The reaction O-H* + CoCp(CO)2 → O-Co(CO)2* + CpH (CoCp(CO)2 = dicarbonyl(cyclopentadienyl)cobalt) at a full inhibitor layer of bis(dimethylamino)dimethylsilane (bound by SiMe2(NMe2)2 + H* → SiC4H12N* + C2H7N; 2.1 per nm²) on amorphous SiO2 film surface with an areal OH density of 4.1/nm² (surface cell area 1.45 nm²) was studied in r²SCAN+rVV10 (remark: one patch of a glass that a learned potential made; the slab has a lower form), where its H–C distance between the reacting atoms in the transition state equals 1.26 Å, its Co–O distance between the reacting atoms in the transition state equals 2.50 Å, its O–H distance between the reacting atoms in the transition state equals 1.37 Å, its reacting cobalt–carbon distance at the transition state, shortest of 5 equals 2.05 Å and its longest reacting Co–C bond distance in the transition-state structure, of 5 equals 2.34 Å.
Within r²SCAN+rVV10, the reaction O-H* + GaMe3 → O-GaMe2* + CH4 (GaMe3 = trimethylgallium) at a full inhibitor layer of aniline (bound by aniline + OH* → C6H6N* + H2O; 4.2 per nm²), less one molecule per cell, on amorphous HfO2 film surface with an areal OH density of 6.7/nm² (surface cell area 1.19 nm²) (remark: one patch of a glass that a learned potential made) is found to have a H–C distance between the reacting atoms in the transition state of 1.39 Å, a Ga–O distance between the reacting atoms in the transition state of 2.04 Å, an O–H distance between the reacting atoms in the transition state of 1.24 Å and a Ga–C distance between the reacting atoms in the transition state of 2.18 Å.